First-principles data

transition-state theory on r²SCAN-D4//PBE0-D3(BJ) predicts that the gas-phase reaction P(OiPr)3 + H2O → P(OH)(OiPr)2 + iPrOH (remark: not checked against measurements; the barrier from the reactants' complex may be much higher) has a log10 of the effective first-order rate constant in s⁻¹ for 100 Pa of coreactant at 200 °C of -15.0, a log10 of the effective first-order rate constant in s⁻¹ for 100 Pa of coreactant at 300 °C of -12.1 and a log10 of the effective first-order rate constant in s⁻¹ for 100 Pa of coreactant at 400 °C of -10.0.
transition-state theory on r²SCAN-D4//PBE0-D3(BJ) gives the gas-phase reaction Ge(Me-amd)2 + H2O → Ge(OH)(Me-amd) + HMe-amd (Me-amd: N,N'-dimethylacetamidinato) (remark: not checked against measurements; the barrier from the reactants' complex may be much higher) a log10 of the effective first-order rate constant in s⁻¹ for 100 Pa of coreactant at 200 °C of -4.0, a log10 of the effective first-order rate constant in s⁻¹ for 100 Pa of coreactant at 300 °C of -3.0 and a log10 of the effective first-order rate constant in s⁻¹ for 100 Pa of coreactant at 400 °C of -2.2.
transition-state theory on ωB97M(2)//PBE0-D3(BJ) gives the gas-phase reaction Zr(OMe)4 + NH3 → Zr(NH2)(OMe)3 + MeOH (remark: not checked against measurements; the saddle lies below the separated products; the barrier from the reactants' complex may be much higher) a log10 of the effective first-order rate constant in s⁻¹ for 100 Pa of coreactant at 200 °C of -1.9, a log10 of the effective first-order rate constant in s⁻¹ for 100 Pa of coreactant at 300 °C of -0.9 and a log10 of the effective first-order rate constant in s⁻¹ for 100 Pa of coreactant at 400 °C of -0.2.
transition-state theory on ωB97M-V//PBE0-D3(BJ) gives the gas-phase reaction Zr(OtBu)4 + NH3 → Zr(NH2)(OtBu)3 + tBuOH (remark: not checked against measurements; the saddle lies below the separated products; the barrier from the reactants' complex may be much higher) a log10 of the effective first-order rate constant in s⁻¹ for 100 Pa of coreactant at 200 °C of -4.4, a log10 of the effective first-order rate constant in s⁻¹ for 100 Pa of coreactant at 300 °C of -3.6 and a log10 of the effective first-order rate constant in s⁻¹ for 100 Pa of coreactant at 400 °C of -3.1.
transition-state theory on PBE0-D3(BJ) predicts that the gas-phase reaction SiH3(NEt2) + HF → SiH2F(NEt2) + H2 (remark: not checked against measurements; the barrier from the reactants' complex may be much higher) has a log10 of the effective first-order rate constant in s⁻¹ for 100 Pa of coreactant at 200 °C of -8.0, a log10 of the effective first-order rate constant in s⁻¹ for 100 Pa of coreactant at 300 °C of -6.2 and a log10 of the effective first-order rate constant in s⁻¹ for 100 Pa of coreactant at 400 °C of -4.9.
transition-state theory on CCSD(T)//PBE0-D3(BJ) predicts that the gas-phase reaction Ge(OEt)4 + H2O → Ge(OH)(OEt)3 + EtOH (remark: not checked against measurements; the barrier from the reactants' complex may be much higher) has a log10 of the effective first-order rate constant in s⁻¹ for 100 Pa of coreactant at 200 °C of -5.0, a log10 of the effective first-order rate constant in s⁻¹ for 100 Pa of coreactant at 300 °C of -3.8 and a log10 of the effective first-order rate constant in s⁻¹ for 100 Pa of coreactant at 400 °C of -2.9.
transition-state theory on ωB97M(2)//PBE0-D3(BJ) gives the gas-phase reaction Co(iPr-amd)2 + H2 → CoH(iPr-amd) + HiPr-amd (iPr-amd: N,N'-diisopropylacetamidinato) (remark: not checked against measurements; the saddle lies below the separated products; oxidative addition wasn't searched) a log10 of the effective first-order rate constant in s⁻¹ for 100 Pa of coreactant at 200 °C of -5.2, a log10 of the effective first-order rate constant in s⁻¹ for 100 Pa of coreactant at 300 °C of -3.7 and a log10 of the effective first-order rate constant in s⁻¹ for 100 Pa of coreactant at 400 °C of -2.7.
transition-state theory on PBE0-D3(BJ) gives the gas-phase reaction RuF6 + NH3 → RuF5(NH2) + HF (remark: not checked against measurements; the functionals disagree widely; the reactants first form a complex; the barrier from the reactants' complex may be much higher) a log10 of the effective first-order rate constant in s⁻¹ for 100 Pa of coreactant at 200 °C of 5.8, a log10 of the effective first-order rate constant in s⁻¹ for 100 Pa of coreactant at 300 °C of 5.5 and a log10 of the effective first-order rate constant in s⁻¹ for 100 Pa of coreactant at 400 °C of 5.3.
transition-state theory on ωB97M-V//PBE0-D3(BJ) gives the gas-phase reaction MoOBr3 + H2 → Mo(O)HBr2 + HBr (remark: not checked against measurements) a log10 of the effective first-order rate constant in s⁻¹ for 100 Pa of coreactant at 200 °C of -6.8, a log10 of the effective first-order rate constant in s⁻¹ for 100 Pa of coreactant at 300 °C of -4.9 and a log10 of the effective first-order rate constant in s⁻¹ for 100 Pa of coreactant at 400 °C of -3.5.
transition-state theory on ωB97M(2)//PBE0-D3(BJ) predicts that the gas-phase reaction Ti(C5Me5)(OMe)3 + NH3 → Ti(NH2)(OMe)3 + C5Me5H (remark: not checked against measurements; the barrier from the reactants' complex may be much higher) has a log10 of the effective first-order rate constant in s⁻¹ for 100 Pa of coreactant at 200 °C of -16.6, a log10 of the effective first-order rate constant in s⁻¹ for 100 Pa of coreactant at 300 °C of -13.2 and a log10 of the effective first-order rate constant in s⁻¹ for 100 Pa of coreactant at 400 °C of -10.9.
transition-state theory on ωB97M(2)//PBE0-D3(BJ) predicts that the gas-phase reaction MoCpEt(CO)3 + H2 → MoCpH(CO)3 + C2H6 (remark: not checked against measurements; oxidative addition wasn't searched) has a log10 of the effective first-order rate constant in s⁻¹ for 100 Pa of coreactant at 200 °C of -17.6, a log10 of the effective first-order rate constant in s⁻¹ for 100 Pa of coreactant at 300 °C of -13.8 and a log10 of the effective first-order rate constant in s⁻¹ for 100 Pa of coreactant at 400 °C of -11.0.
transition-state theory on ωB97M(2)//PBE0-D3(BJ) predicts that the gas-phase reaction Ta(OEt)5 + H2O → Ta(OH)(OEt)4 + EtOH (remark: not checked against measurements; the saddle lies below the separated products; the reactants first form a complex; the barrier from the reactants' complex may be much higher) has a log10 of the effective first-order rate constant in s⁻¹ for 100 Pa of coreactant at 200 °C of 3.0, a log10 of the effective first-order rate constant in s⁻¹ for 100 Pa of coreactant at 300 °C of 2.8 and a log10 of the effective first-order rate constant in s⁻¹ for 100 Pa of coreactant at 400 °C of 2.6.